| compound | system | functional | remark | enthalpy relative to the separated reactants at 298 K [kJ mol⁻¹] |
|---|---|---|---|---|
| reactant complex of the gas-phase insertion Al(CH3CH(CH3)O)(CH3)2 + SiCl2 → Al(CH3CH(CH3)O)(SiCl2CH3)(CH3) | total electron spin 0 | ωB97M-V//ωB97X-D3(BJ) | not checked against measurements | -62.8 |
| the reactant complex of the gas-phase oxidative addition Rh(EtCp)(CO) + NH3 → RhH(EtCp)(NH2)(CO) | singlet | PW6B95-D3(BJ)//ωB97X-D3(BJ) | not checked against measurements | -116.7 |
| reactant complex of the gas-phase reaction Mo(cyclo[CH2CHCHCHCHCHCH])(CO)2 + SiF(OH)(OSiH3)2 → MoH(cyclo[CH2CHCHCHCHCHCH])(OSiF(OSiH3)2)(CO)2 | singlet; second reactant: a molecular model of a silanol beside a fluoride; surface modeled: silica | r2SCAN-D4//ωB97X-D3(BJ) | not checked against measurements | -92.9 |
| reactant complex of the gas-phase reaction HfCp2Cl2 + SiH3NHSiH3 → Hf(N(SiH3)2)CpCl2 + CpH | singlet; second reactant: a molecular model of an imide bridge; surface modeled: silicon nitride | PW6B95-D3(BJ)//ωB97X-D3(BJ) | not checked against measurements | -31.7 |
| pre-reaction complex of the gas-phase oxidative addition Pt(CH3)2 + HCl → PtH(CH3)2Cl | total electron spin 0 | ωB97M-V//ωB97X-D3(BJ) | not checked against measurements | -34.4 |
| product complex of the gas-phase silylation Hf(N(CH3)2)4 + SiH4 → Hf(N(CH3)2)3(SiH3) + HN(CH3)2 | total electron spin 0 | r2SCAN-D4//ωB97X-D3(BJ) | not checked against measurements | 17.9 |
| reactant complex of the gas-phase abstraction Ti(N(CH3)2)4 + OH → Ti(CH3NCH2)(N(CH3)2)3 + H2O | calculated as a doublet | ωB97M-V//ωB97X-D3(BJ) | not checked against measurements | -200.9 |
| reactant complex (RC) for the ligand-exchange reaction Si(OCH3)4 + Al(CH3)3 → Si(CH3)(OCH3)3 + Al(CH3O)(CH3)2 in the gas phase | total electron spin 0 | PW6B95-D3(BJ)//ωB97X-D3(BJ) | not checked against measurements | -79.2 |
| complexed product pair [HF···Si(NH2)(OSiH3)3] from the reaction of NH3 with SiF(OSiH3)3 in the gas phase | singlet; second reactant: a molecular model of a fluoride; surface modeled: silica | PBE0-D3(BJ)//ωB97X-D3(BJ) | not checked against measurements | 33.7 |
| intermediate of the gas-phase reaction Si(CH3)2(N(CH3)2)2 + Si(NH2)4 → Si(CH3)2(NH2)(N(CH3)2) + Si(NH2)3(N(CH3)2) | singlet, with both the old and the new bonds; second reactant: a molecular model of an amino group; surface modeled: silicon nitride | r2SCAN-D4//ωB97X-D3(BJ) | not checked against measurements | 103.2 |
| pre-reaction complex of the gas-phase oxidative addition NiCl2 + NH3 → NiH(NH2)Cl2 | triplet electronic state | PW6B95-D3(BJ)//ωB97X-D3(BJ) | not checked against measurements | -116.3 |
| intermediate of the gas-phase ligand exchange MoH2Cp2 + AlCl3 → MoH2CpCl + AlCpCl2 | S = 0, new bonds formed and old bonds not yet broken | ωB97M-V//ωB97X-D3(BJ) | not checked against measurements | 34.7 |
| reactant complex (RC) for the ligand-exchange reaction ScCl3 + Si2H6 → ScHCl2 + SiH3SiH2Cl in the gas phase | total electron spin 0 | r2SCAN-D4//ωB97X-D3(BJ) | not checked against measurements | -45.6 |
| product complex for the gas-phase ligand-exchange reaction SiH2Cl2 + AlH3 → SiH3Cl + AlH2Cl | total electron spin 0 | PBE0-D3(BJ)//ωB97X-D3(BJ) | not checked against measurements | -107.3 |
| the product complex of the gas-phase ligand exchange TiF4 + Al(CH3)3 → Ti(CH3)F3 + Al(CH3)2F | singlet | ωB97M-V//ωB97X-D3(BJ) | not checked against measurements | -133.3 |
| reactant complex of the gas-phase ligand exchange SiH3N(CH3)2 + Al(C2H5)3 → SiH3CH2CH3 + Al(N(CH3)2)(C2H5)2 | total electron spin 0 | PW6B95-D3(BJ)//ωB97X-D3(BJ) | not checked against measurements | -93.1 |